Computed values

[revPBE] rock-salt YSb(001) slab [Fm-3m, #225], 9.3 Å thick: density of states within about 0.2 eV of the Fermi level = 0.117 states/eV per atom